First-principles data

With r²SCAN, we obtain for hexagonal Ag2Al3La in #191 a N(E) within ~0.4 eV of E_F of 0.299 states/eV per atom.

With rev-vdW-DF2, we obtain for Ga incorporated on the Au sublattice (Ga_{Au}) in hexagonal Au3Cu2Zn3 in #189 (substitution level 1/9) a N(E) within ~0.4 eV of E_F of 0.280 states/eV per atom.